Simulation summary

| formula | space group | case | theory | result |
|---|---|---|---|---|
| delafossite CuRhO2 | R-3m, no. 166 | (01-12) surface | the study of adsorption in HSE06 (starting from r²SCAN's structures) | energy of adsorption of H2O from the Heyd–Scuseria–Ernzerhof (HSE06) functional -1.03 eV; energy of adsorption of NH3 from the Heyd–Scuseria–Ernzerhof (HSE06) functional -1.46 eV; HSE06-calculated ΔΔE_ads(H2O − NH3) 0.43 eV |
| LaBiV2O8 | I-4m2, no. 119 | - | HSE06 | mean atomic volume 15 Å^3/atom |
| SrCaTi2O6 | Cmcm, no. 63 | (1 0 1) surface | r2SCAN | VBM depth below vacuum 6.6 eV |
| ZnSnSbAs | Cc, no. 9 | - | r²SCAN+rVV10 | formation energy per atom -0.2 eV atom⁻¹ |
| MgFeIr | Cmcm, no. 63 | - | r2SCAN | mass per unit volume 9.96 g/cm³; E_compound − E_competing phases 33 meV atom⁻¹; E_coh 4.75 eV atom⁻¹; N(E_F) 0.56 per eV per atom |
| NiIr7 | Fm-3m | (110) surface | r2SCAN | vacuum work function 5.0 eV |
| Bi3O2S3 | I4/mmm, no. 139 | - | HSE06 | calculated energy gap 0.9 eV |
| BaYAgSe3 | Cmcm | - | a fit to the RPA's screening (on r²SCAN's bands) | screening wave vector 1.26 Å⁻¹ |